Computed values

Task: estimate the GAM result for the (110) surface of MgZrZn2 (Fm-3m) (11.5 Å film).
Answer: D(E) averaged from about 0.2 eV below to about 0.2 eV above E$_F$ 0.557 states/eV per atom

Q: What does HSE06 hybrid DFT give for the (100) surface of PdCu5 (Cmmm) (3.7 Å film)?
A: The D(E) averaged from about 0.2 eV below to about 0.2 eV above E$_F$ is 0.234 states/eV per atom.

Q: What does r²SCAN+SOC give for the (10$\bar{1}$1) facet of Pt$_2$RhSn$_4$ (R$\bar{3}$m, No. 166) (10.9 Å thick layer) (remark: doubtful)?
A: The D(E) averaged from about 0.2 eV below to about 0.2 eV above E$_F$ is 0.420 states/eV per atom.

Q: What does DFT (PBEsol) give for LaInAl (P-6m2)?
A: The D(E) averaged from about 0.2 eV below to about 0.2 eV above E$_F$ is 0.526 states/eV per atom, the Fermi velocity averaged over the Fermi surface is 4.887 10⁵ m/s, the G$_H$ is 42.70 GPa, the Hill-averaged Young's modulus is 104.6 GPa, the C$_{11}$ is 140.3 GPa and the C$_{12}$ is 32.55 GPa.

Task: estimate the r2SCAN meta-GGA result for the (100) facet of Rh$_2$SrZn$_2$ (I4/mmm, No. 139) (4.3 Å thick layer).
Answer: D(E) averaged from about 0.2 eV below to about 0.2 eV above E$_F$ 0.625 states/eV per atom

Q: What does DFT-LDA give for a (110) slab of Co$_4$Cu (film thickness ~12 Å, {210}-oriented with respect to the parent cubic axes)?
A: The D(E) averaged from about 0.2 eV below to about 0.2 eV above E$_F$ is 1.069 states/eV per atom, the spin polarization ratio near the Fermi energy is -68.02 % and the maximum atom-resolved spin moment is 1.854 Bohr magnetons.

Task: estimate the DFT-LDA result for a (11$\bar{2}$0) slab of Co$_2$NiSi$_3$ (slab thickness ca. 8 Å, Miller indices {110} in the underlying cubic lattice, Pd substitution at the outermost Co positions).
Answer: D(E) averaged from about 0.2 eV below to about 0.2 eV above E$_F$ 0.420 states/eV per atom

Task: estimate the DFT (PBEsol) result for the (100) facet of Al$_3$Si$_2$Y$_2$ (C2/m, No. 12) (19.8 Å thick layer).
Answer: D(E) averaged from about 0.2 eV below to about 0.2 eV above E$_F$ 0.430 states/eV per atom

Q: What does HSE06 hybrid DFT give for the (010) surface of La3Rh4Ga2 (C2/m) (4.2 Å film)?
A: The D(E) averaged from about 0.2 eV below to about 0.2 eV above E$_F$ is 0.541 states/eV per atom.

Q: What does r2SCAN meta-GGA give for the (101) facet of Al$_2$Cu$_4$Y (I4/mmm, No. 139) (4.0 Å thick layer)?
A: The D(E) averaged from about 0.2 eV below to about 0.2 eV above E$_F$ is 0.490 states/eV per atom.

Q: What does BEEF-vdW give for the (101) surface of Hf4CuGa (P4/mcc) (4.0 Å film)?
A: The D(E) averaged from about 0.2 eV below to about 0.2 eV above E$_F$ is 1.101 states/eV per atom.

Q: What does r²SCAN+SOC give for the (100) facet of BiHfZr (Pnma, No. 62) (11.2 Å thick layer)?
A: The D(E) averaged from about 0.2 eV below to about 0.2 eV above E$_F$ is 0.836 states/eV per atom.

Task: estimate the SG4 result for the (001) surface of Ca2Ir2GaAl (C2/c) (8.3 Å film).
Answer: D(E) averaged from about 0.2 eV below to about 0.2 eV above E$_F$ 0.553 states/eV per atom

Task: estimate the r2SCAN meta-GGA result for Cu3Ge (P63/mmc).
Answer: D(E) averaged from about 0.2 eV below to about 0.2 eV above E$_F$ 0.268 states/eV per atom

Task: estimate the HSE06 hybrid DFT result for Co$_2$Hf$_2$Ir (P4/mbm, No. 127).
Answer: D(E) averaged from about 0.2 eV below to about 0.2 eV above E$_F$ 0.465 states/eV per atom

Task: estimate the r2SCAN meta-GGA result for the (10-10) surface of LiZrSe2 (P-3m1) (9.6 Å film).
Answer: D(E) averaged from about 0.2 eV below to about 0.2 eV above E$_F$ 0.319 states/eV per atom

Task: estimate the DFT (PBEsol) result for AsCuZn (F$\bar{4}$3m, No. 216).
Answer: D(E) averaged from about 0.2 eV below to about 0.2 eV above E$_F$ 0.247 states/eV per atom and Fermi velocity averaged over the Fermi surface 8.369 10⁵ m/s

Task: estimate the DFT (PBEsol) result for the (101) facet of Ge$_2$Hf$_2$Ta (P4/mbm, No. 127) (9.8 Å thick layer).
Answer: D(E) averaged from about 0.2 eV below to about 0.2 eV above E$_F$ 0.598 states/eV per atom

Q: What does AM05 give for the (110) facet of Au$_2$PdSb$_2$Sn$_2$ (C2/m, No. 12) (7.9 Å thick layer)?
A: The D(E) averaged from about 0.2 eV below to about 0.2 eV above E$_F$ is 0.361 states/eV per atom.

Task: estimate the DFT-LDA result for the (100) facet of NiP$_3$Si$_2$ (Imm2, No. 44) (3.5 Å thick layer) (remark: doubtful).
Answer: D(E) averaged from about 0.2 eV below to about 0.2 eV above E$_F$ 0.458 states/eV per atom

Task: estimate the r2SCAN meta-GGA result for HfNb$_2$Sn$_2$Zr (I4mm, No. 107).
Answer: D(E) averaged from about 0.2 eV below to about 0.2 eV above E$_F$ 0.491 states/eV per atom

Task: estimate the HSE06 hybrid DFT result for the (100) surface of Pt4Pd3Sb (I4/mmm) (7.9 Å film).
Answer: D(E) averaged from about 0.2 eV below to about 0.2 eV above E$_F$ 0.766 states/eV per atom

Q: What does HSE06 hybrid DFT give for the (110) surface of CdHg2Te3 (F222) (9.0 Å film)?
A: The D(E) averaged from about 0.2 eV below to about 0.2 eV above E$_F$ is 0.185 states/eV per atom.

Task: estimate the r2SCAN meta-GGA result for the (001) facet of Ba$_4$I$_4$Po (C2/m, No. 12) (10.4 Å thick layer).
Answer: D(E) averaged from about 0.2 eV below to about 0.2 eV above E$_F$ 0.435 states/eV per atom

Q: What does DFT (PBEsol) give for the (010) facet of Ag$_5$IrSc$_6$ (Cmmm, No. 65) (21.4 Å thick layer)?
A: The D(E) averaged from about 0.2 eV below to about 0.2 eV above E$_F$ is 0.839 states/eV per atom.

Task: estimate the r2SCAN meta-GGA result for the (100) facet of Ir$_8$Pt (I4/mmm, No. 139) (12.2 Å thick layer).
Answer: D(E) averaged from about 0.2 eV below to about 0.2 eV above E$_F$ 1.215 states/eV per atom

Q: What does rVV10 give for a sheet of Zr3TiTe8 (R-3m) (3 layers) (remark: doubtful)?
A: The D(E) averaged from about 0.2 eV below to about 0.2 eV above E$_F$ is 0.300 states/eV per atom.

Task: estimate the vdW-DF-C09 result for a (100) slab of IrLa$_3$ (thickness ~11 Å, Y replacing the outermost La atoms).
Answer: D(E) averaged from about 0.2 eV below to about 0.2 eV above E$_F$ 1.228 states/eV per atom

Q: What does DFT (PBEsol) give for the (100) facet of AsSZr (Immm, No. 71) (3.6 Å thick layer)?
A: The D(E) averaged from about 0.2 eV below to about 0.2 eV above E$_F$ is 0.086 states/eV per atom.

Task: estimate the rMS-RPBEl result for a (110) slab of AlAuScZn (thickness ~9 Å, Hg replacing the outermost Zn atoms).
Answer: D(E) averaged from about 0.2 eV below to about 0.2 eV above E$_F$ 0.379 states/eV per atom

Task: estimate the r2SCAN meta-GGA result for a (001) film of WCr (about 13 Å thick ({110} on the underlying cubic axes), with Ti for the outermost Cr).
Answer: D(E) averaged from about 0.2 eV below to about 0.2 eV above E$_F$ 0.679 states/eV per atom

Task: estimate the HSE06 hybrid DFT result for the (0001) surface of Sc2Pd2Sn (R-3m) (9.8 Å film).
Answer: D(E) averaged from about 0.2 eV below to about 0.2 eV above E$_F$ 0.603 states/eV per atom